First-principles data

| crystal | symmetry | system | theory | remark | result |
|---|---|---|---|---|---|
| trigonal V2N | P-31m, trigonal | solute K atoms, element-rich limits at μi = μi(pure element) or where a vacancy formation energy reaches zero, other compounds neglected | optB86b-vdW on r2SCAN geometries | the same calculation in r2SCAN missed its lab check | equilibrium activation energy of diffusion by V vacancies, from its most stable site (V-rich) 4.60 eV; equilibrium activation energy of diffusion by V vacancies, from its most stable site (N-rich) 2.95 eV |
| vapor-phase oxidative addition (OA) step Rh(CH2CHCH2)(CO)2 + SiH2Cl2 → Rh(CH2CHCH2)(SiH2Cl)Cl(CO)2 | - | - | ωB97X-D3(BJ) | the path may end in a higher isomer of the product | Si-Cl distance (broken bond, in the product) 4.77 Å; Si-Cl Mayer bond order (broken bond, in the product) 0.07 |
| amorphous Ga-Zn oxide (Ga:Zn = 5:1) | - | O atom (bonded to 3 Ga; 2.19 Å from the defect) at an O vacancy (charge +2; the missing O was bonded to 2 Ga and 1 Zn; nearest metals Zn at 2.2 Å, Ga at 2.4 Å, Ga at 2.9 Å, Zn at 3.3 Å and Ga at 3.3 Å) | r2SCAN | not checked against measurements; a learned potential made the glass; includes a lasting rearrangement of the glass; without the cell's charged background, about 0.2 eV higher per unit of positive charge; with the core hole its sign may differ | initial-state O 1s binding-energy shift (relative to its element's mean in the defect-free film) 0.19 eV; initial-state O 1s binding-energy shift (relative to the same atom without the defect) 0.26 eV |
| dication [Ce(C6H5O3)(H2O)6]²⁺ in water | - | dodecahedral, doublet, ligand bound by 1 carbonyl O and 1 phenolic O; ligand, in any protonation state: maltolate | B3LYP-D4/C-PCM with 12 explicit outer waters | - | mean bond length from Ce to the ligand's phenolic O 2.414 Å; mean bond length from Ce to the ligand's carbonyl O 2.555 Å; mean bond length from Ce to water 2.590 Å; number of hydrogen bonds donated to the outer waters 12; number of hydrogen bonds accepted from the outer waters 5 |